Computed values

Compound & Space group & System & Functional & Remark & Result \\
\hline
MgZnSeS & R3m & Se vacancy & r²SCAN with HSE06 band edges & - & number of unpaired electrons in the +2 charge state 0.00; number of unpaired electrons in the 0 charge state 0.00; number of unpaired electrons in the -1 charge state 1; number of unpaired electrons in the -2 charge state 0.00 \\
NaBS₂ & No. 167 & substitutional Be impurity at the B site & r²SCAN with HSE06 band edges & - & number of unpaired electrons in the +1 charge state 0.00; number of unpaired electrons in the 0 charge state 1; number of unpaired electrons in the -1 charge state 0.00 \\
Ba₂ScO₃F & No. 107 & substitutional Cr impurity at the Sc site & r²SCAN with HSE06 band edges & - & number of unpaired electrons in the +3 charge state 0.00; number of unpaired electrons in the +2 charge state 1; number of unpaired electrons in the +1 charge state 2; number of unpaired electrons in the 0 charge state 3; number of unpaired electrons in the -1 charge state 4 \\
Ba₃SrSb₂O₉ & No. 2 & substitutional K impurity at the Ba site, 2i position, fractional coordinates 0.36, 0.68, 0.6 & r²SCAN with HSE06 band edges & further charges may be stable & number of unpaired electrons in the 0 charge state 1; number of unpaired electrons in the -1 charge state 0.00 \\
zinc-blende CdTe & - & substitutional Ag impurity at the Cd site & r²SCAN+rVV10 with HSE06 band edges & - & number of unpaired electrons in the 0 charge state 1; number of unpaired electrons in the -1 charge state 0.00 \\
Ta2FePtSn2 & I-42d & In on Sn's site & r²SCAN with HSE06 band edges & - & number of unpaired electrons in the 0 charge state 1; number of unpaired electrons in the -1 charge state 0.00 \\
In₈As₇P & No. 216 & As-on-In antisite defect, site multiplicity 16, Wyckoff letter e, coordinates 0.13 0.13 0.13 & r²SCAN+rVV10 with HSE06 band edges & further charges may be stable & number of unpaired electrons in the +1 charge state 1; number of unpaired electrons in the 0 charge state 0.00 \\
Ba₃Y₂O₆ & No. 139 & substitutional N impurity at the O site, site multiplicity 4, Wyckoff letter e, coordinates 0 0 0.3 & r²SCAN with HSE06 band edges & further charges may be stable & number of unpaired electrons in the +3 charge state 2; number of unpaired electrons in the +2 charge state 1; number of unpaired electrons in the 0 charge state 1; number of unpaired electrons in the -1 charge state 0.00 \\
SrAu2O4 & I41/a & interstitial Au & r²SCAN with HSE06 band edges & - & number of unpaired electrons in the +1 charge state 0.00; number of unpaired electrons in the 0 charge state 1; number of unpaired electrons in the -1 charge state 2 \\
YF₃ & No. 176 & F vacancy & r²SCAN with HSE06 band edges & - & number of unpaired electrons in the +1 charge state 0.00; number of unpaired electrons in the 0 charge state 1; number of unpaired electrons in the -1 charge state 0.00 \\
Y₃Au₃Sb₄ & No. 220 & substitutional Sn impurity at the Sb site & r²SCAN with HSE06 band edges & further charges may be stable & number of unpaired electrons in the +2 charge state 1; number of unpaired electrons in the 0 charge state 1; number of unpaired electrons in the -1 charge state 0.00 \\
monoclinic Ga₂S₃ & No. 9 & substitutional Cl impurity at the S site, on the 4a site, fractional coordinates 0.2, 0.09, 0.63 & r²SCAN with HSE06 band edges & - & number of unpaired electrons in the +1 charge state 0.00; number of unpaired electrons in the 0 charge state 1; number of unpaired electrons in the -1 charge state 0.00 \\
InGaN2 & I-42d & N vacancy & r²SCAN with HSE06 band edges & further charges may be stable & number of unpaired electrons in the +3 charge state 0.00; number of unpaired electrons in the +2 charge state 1; number of unpaired electrons in the +1 charge state 0.00 \\
CaV₂O₆ & No. 12 & substitutional N impurity at the O site, 4i position, fractional coordinates 0.25, 0, 0.4 & r²SCAN with HSE06 band edges & further charges may be stable & number of unpaired electrons in the +3 charge state 0.00; number of unpaired electrons in the +2 charge state 1; number of unpaired electrons in the 0 charge state 1; number of unpaired electrons in the -1 charge state 0.00 \\
Mg₃Nb₂O₈ & No. 64 & substitutional Co impurity at the Mg site, site multiplicity 8, Wyckoff letter e, coordinates 0.25 0.13 0.25 & r²SCAN with HSE06 band edges & - & number of unpaired electrons in the +2 charge state 1; number of unpaired electrons in the +1 charge state 0.00; number of unpaired electrons in the 0 charge state 3; number of unpaired electrons in the -1 charge state 2; number of unpaired electrons in the -2 charge state 1; number of unpaired electrons in the -3 charge state 0.00 \\
CuP₁₀ & No. 2 & substitutional S impurity at the P site, 2i position, fractional coordinates 0.25, 0.91, 0.55 & r²SCAN+rVV10 with HSE06 band edges & - & number of unpaired electrons in the +1 charge state 0.00; number of unpaired electrons in the 0 charge state 1; number of unpaired electrons in the -1 charge state 0.00 \\
CsNbB₂O₆ & No. 31 & substitutional W impurity at the Nb site & r²SCAN with HSE06 band edges & - & number of unpaired electrons in the +1 charge state 0.00; number of unpaired electrons in the 0 charge state 1; number of unpaired electrons in the -1 charge state 2 \\
alpha-Si₃N₄ & - & substitutional S impurity at the N site, crystallographic site 6c, frac. coords. [0.0, 0.69, 0.04] & r²SCAN with HSE06 band edges & - & number of unpaired electrons in the +1 charge state 0.00; number of unpaired electrons in the -1 charge state 0.00; number of unpaired electrons in the -2 charge state 1; number of unpaired electrons in the -3 charge state 0.00 \\
CdBeS2 & Pna21 & Cd on S's site, site 4a at 0.05 0.6 0.66 & r²SCAN with HSE06 band edges & further charges may be stable & number of unpaired electrons in the +2 charge state 0.00; number of unpaired electrons in the +1 charge state 1; number of unpaired electrons in the 0 charge state 0.00; number of unpaired electrons in the -1 charge state 1 \\
BaMg₂Sb₂ & No. 164 & substitutional O impurity at the Sb site & r²SCAN+rVV10 with HSE06 band edges & - & number of unpaired electrons in the +1 charge state 0.00; number of unpaired electrons in the 0 charge state 1; number of unpaired electrons in the -1 charge state 0.00 \\
defect chalcopyrite HgAl2Se4 & I-4 & Al vacancy, site 2b at 0 0 0.5 & r²SCAN with HSE06 band edges & further charges may be stable & number of unpaired electrons in the +3 charge state 0.00; number of unpaired electrons in the +2 charge state 1; number of unpaired electrons in the +1 charge state 0.00; number of unpaired electrons in the -1 charge state 2; number of unpaired electrons in the -2 charge state 1; number of unpaired electrons in the -3 charge state 0.00 \\
4H-SiC & - & substitutional Sb impurity at the C site, 2b site (1/3, 2/3, 0.44) & r²SCAN with HSE06 band edges & further charges may be stable & number of unpaired electrons in the +1 charge state 0.00; number of unpaired electrons in the 0 charge state 1 \\
Al2Sn(BO3)2F2 & I41/amd & N on O's site, site 16h at 0 0.01 0.88 & r²SCAN with HSE06 band edges & further charges may be stable & number of unpaired electrons in the 0 charge state 1; number of unpaired electrons in the -1 charge state 0.00 \\
HfMo₂O₈ & No. 163 & H interstitial & r²SCAN+rVV10 with HSE06 band edges & - & number of unpaired electrons in the +1 charge state 0.00; number of unpaired electrons in the 0 charge state 1 \\
double perovskite La₂ZnTiO₆ & - & O vacancy, site multiplicity 4, Wyckoff letter e, coordinates 0.34 0.22 0.04 & r²SCAN with HSE06 band edges & - & number of unpaired electrons in the +2 charge state 0.00; number of unpaired electrons in the +1 charge state 1; number of unpaired electrons in the 0 charge state 0.00; number of unpaired electrons in the -1 charge state 1 \\
InGa₂Te₃ & No. 12 & Te vacancy, 4i position, fractional coordinates 0.47, 0, 0.68 & r²SCAN+rVV10 with HSE06 band edges & - & number of unpaired electrons in the 0 charge state 0.00; number of unpaired electrons in the -1 charge state 1; number of unpaired electrons in the -2 charge state 0.00 \\
calcite-type ScBO₃ & No. 167 & substitutional Eu impurity at the Sc site & r²SCAN with HSE06 band edges & - & number of unpaired electrons in the +1 charge state 5; number of unpaired electrons in the 0 charge state 6; number of unpaired electrons in the -1 charge state 7 \\
BaV₂O₆ & No. 21 & O vacancy, 8l site at (0.17, 0.0, 0.7) & r²SCAN with HSE06 band edges & further charges may be stable & number of unpaired electrons in the +2 charge state 0.00; number of unpaired electrons in the +1 charge state 1 \\
Mg₃WN₄ & No. 31 & substitutional Co impurity at the Mg site, Wyckoff site 4b, x = 0.25, y = 0.33, z = 0.5 & r²SCAN with HSE06 band edges & - & number of unpaired electrons in the +2 charge state 5; number of unpaired electrons in the +1 charge state 4; number of unpaired electrons in the 0 charge state 3; number of unpaired electrons in the -1 charge state 2; number of unpaired electrons in the -2 charge state 1 \\
RbBaScSi₃O₉ & No. 14 & substitutional Al impurity at the Si site, site multiplicity 4, Wyckoff letter e, coordinates 0.25 0.75 0.82 & r²SCAN with HSE06 band edges & further charges may be stable & number of unpaired electrons in the 0 charge state 1; number of unpaired electrons in the -1 charge state 0.00 \\
Ca₂BiO₂(AsO₄) & No. 36 & substitutional Si impurity at the As site & r²SCAN with HSE06 band edges & further charges may be stable & number of unpaired electrons in the 0 charge state 1; number of unpaired electrons in the -1 charge state 0.00 \\
BiTa₇O₁₉ & No. 188 & substitutional Ti impurity at the Ta site, 12l site at (0.03, 0.33, 0.16) & r²SCAN with HSE06 band edges & - & number of unpaired electrons in the +3 charge state 0.00; number of unpaired electrons in the +2 charge state 1; number of unpaired electrons in the +1 charge state 0.00; number of unpaired electrons in the 0 charge state 1; number of unpaired electrons in the -1 charge state 0.00 \\